Simulation summary

Mg<sub>2</sub>Cd<sub>4</sub>S<sub>4</sub>TeSe (Cm) by SevenNet-0 (machine-learned potential) => heat of formation -0.8 eV/atom
Zr<sub>4</sub>Au<sub>4</sub>Al<sub>3</sub>Ga (P-43m) by MACE-MPA-0 (machine-learned potential) => G<sub>VRH</sub> 43.10 GPa, isotropic Young's modulus in the Voigt–Reuss–Hill (VRH) scheme 113.8 GPa, maximum phonon frequency at Γ (simulation cell) 248.0 1/cm, ΔH<sub>mix</sub> relative to ZrAuGa (F-43m) and ZrAuAl (F-43m) -0.799 meV atom⁻¹, Poisson's ratio (Voigt–Reuss–Hill average) 0.321, polycrystalline P-wave velocity 4.381 km s⁻¹
HfTi<sub>7</sub>C<sub>4</sub>N<sub>4</sub> (R3m), Fe incorporated on the Ti sublattice (FeTi) (site 4 of 7), 14.3% Fe by r2SCAN => DOS near E<sub>F</sub> (about ±0.4 eV) 0.329 states/eV per atom, electron spin polarization in an energy window around E<sub>F</sub> -21.28 %, net spin magnetisation per cell 1.016 μ_B, maximum site-projected spin moment 1.131 μ_B
SrCrF<sub>6</sub> (R-3m), (11-20) surface plane, 7.1 Å film by MS0 => maximum site-projected spin moment 1.868 μ_B
YTaN<sub>2</sub>O (Pmc2<sub>1</sub>), (110) surface plane, 9.4 Å film by r2SCAN => ionization potential 6.0 eV
SrSn<sub>2</sub>As<sub>2</sub> (R-3m), (11-20) surface plane, 4.2 Å film by PET-MAD-S 1.6 (machine-learned potential) => specific surface energy 0.5 J m-2
Ni<sub>2</sub>SeS<sub>3</sub> (P-3m1), isolated sheet, 1 layer by HSE06+D3(BJ) => computed minimum direct band gap 1.524 eV
RhNi<sub>4</sub> (I4/mmm), (110) surface plane, 7.2 Å film by r2SCAN => DOS near E<sub>F</sub> (about ±0.2 eV) 1.160 states/eV per atom, electron spin polarization in an energy window around E<sub>F</sub> -69.09 %, maximum site-projected spin moment 1.081 μ_B
InGa<sub>7</sub>TeSe<sub>7</sub> (P1), neutral Se vacancy (VSe) (site 5 of 7), 32-atom cell by GW (G0W0@r2SCAN) => computed largest spacing between adjacent energy levels near the Fermi level 0.817 eV, computed occupied-unoccupied gap 0.817 eV
Li<sub>3</sub>SrNb<sub>4</sub>O<sub>12</sub> (Im-3), P incorporated on the O sublattice (PO), 1 in 24 by SevenNet-0 (machine-learned potential) => ΔE<sub>sub</sub> 5.8 eV
AlBNP (Pmc2<sub>1</sub>), neutral Al vacancy (VAl), 64-atom cell, from the pure elements by LDA (remark: doubtful: it includes the strain energy of another functional's geometry) => defect formation enthalpy ΔH<sub>f</sub> 4.4 eV
LaCoO<sub>3</sub> (Pnma) by r2SCAN => unit cell dimension a 5.355 Å, unit-cell parameter b 7.599 Å, c-axis length 5.422 Å, mass density 7.401 g cm⁻³, mean nearest-neighbor separation 2.022 Å, closest atom–atom distance 1.928 Å [measured: LaCoO3 (R-3c): density = 7280 kg/m³ (298 K, from lattice constants)]
Mg2Zn2SeTe3 (P1), Cu substituting for Mg (next to 1 Se and 3 Te), 1 in 12 by r2SCAN => computed largest spacing between adjacent energy levels near the Fermi level 1.144 eV, computed occupied-unoccupied gap 0.000 eV
Rb (I4/mmm), (001) surface plane, 10.7 Å film by PBEsol => specific surface energy 0.1 J m-2
SrMgAg (Pnma), (001) surface plane, 8.8 Å film by vdW-DF-cx => specific surface energy 0.9 J m-2
SrCaTa2N2O4 (Pm) by LDA (remark: doubtful: it includes the strain energy of another functional's geometry) => heat of formation -2.8 eV/atom
Zr<sub>4</sub>Co (Ibam), (010) surface plane, 18.9 Å film by PBEsol => specific surface energy 1.6 J m-2
Al5N3As2 (C2) by SCAN => computed energy band gap 1.3 eV
SrAg<sub>2</sub>Zn<sub>2</sub> (P4/nmm), (100) surface plane, 4.5 Å film by BEEF-vdW (remark: doubtful) => DOS near E<sub>F</sub> (about ±0.2 eV) 0.439 states/eV per atom
TaWMoP3 (Pmm2), neutral Ta interstitial, 48-atom cell by r2SCAN => maximum host-atom displacement 2.162 Å
PdNiIn<sub>3</sub> (P-3m1), (10-10) surface plane, 7.7 Å film by r2SCAN => mean nearest-neighbor separation 2.611 Å, extent of the slab's atomic coordinates along the surface normal 6.412 Å, closest atom–atom distance 2.475 Å
La<sub>3</sub>Pd (Cmcm) by r2SCAN => heat of formation -0.4 eV/atom
GaAl<sub>3</sub>AsSb<sub>3</sub> (P3m1), (11-20) surface plane, 6.4 Å film by PBEsol => computed minimum direct band gap 0.504 eV
Fe3Pt (P63/mmc), (0001) surface, 10.6 Å film by PBEsol+DMFT => largest long-lived d-shell local moment in the paramagnetic state 2.674 μ_B, largest unscreened (instantaneous) d-shell local moment 2.858 μ_B
InGaN<sub>2</sub> (Amm2), neutral Ga vacancy (VGa) (site 1 of 2), 32-atom cell, from the pure elements by HSE06 => defect formation enthalpy ΔH<sub>f</sub> 7.3 eV
BaPdS<sub>2</sub>, (110)-oriented film, about 11 Å thick, with Pb for the outermost Ba by TASK => electron affinity (EA) 3.9 eV
Sc2ZrNiCu2Ga3 (Amm2) by vdW-DF3-opt1 => average volume per atom 16 Å³ per atom
Zn<sub>2</sub>NBr (Pna2<sub>1</sub>), (100) surface plane, 12.4 Å film by HISS+SOC (remark: doubtful: it includes the strain energy of another functional's geometry) => specific surface energy 0.7 J m-2
VMo3N4 (P-6m2) by N12 (remark: doubtful: it includes the strain energy of another functional's geometry) => ΔH<sub>mix</sub> relative to MoN (P-6m2) and VN (P-6m2) -14.60 meV atom⁻¹
B2 IrAl (Pm-3m), Pb incorporated on the Al sublattice (PbAl), 3.12% Pb by PBEsol => DOS near E<sub>F</sub> (about ±0.4 eV) 0.426 states/eV per atom
InAl<sub>2</sub>P<sub>2</sub>Sb (P3m1), Si incorporated on the P sublattice (SiP) (next to 3 Al and 1 In), 12.5% Si by PBEsol => DOS near E<sub>F</sub> (about ±0.4 eV) 0.098 states/eV per atom
Al<sub>3</sub>PSb<sub>2</sub> (P3m1), Si incorporated on the P sublattice (SiP) (site 2 of 2), 1 in 8 by r2SCAN => unit cell dimension a 4.194 Å, c-axis length 20.79 Å, average distance from the dopant site to its 4 nearest neighbors 2.465 Å, atomic volume change ΔΩ/Ω<sub>0</sub> 0.310 %